Crystal & Theory & Remark & log10 of the forward rate constant in s⁻¹ at 200 °C & log10 of the forward rate constant in s⁻¹ at 300 °C & log10 of the forward rate constant in s⁻¹ at 400 °C & log10 of the reverse reaction rate per site in s⁻¹ at unit coverages and 300 °C \\
\hline
CH$_{2}$C(O)CHC(C)O(ads) → CH$_{2}$C(O)CHCO(ads) + C(ads) on Ru(0001) & harmonic transition-state theory on optB88-vdW//rev-vdW-DF2 & the same calculation in rev-vdW-DF2 missed its lab check on barriers & 5.5 & 7.0 & 8.0 & 2.6 \\
SiH$_{2}$OH* dissociation into SiH$_{2}$* and OH* on Mo(321) & harmonic transition-state theory on RPBE//rev-vdW-DF2 & - & 6.5 & 7.5 & 8.3 & 1.9 \\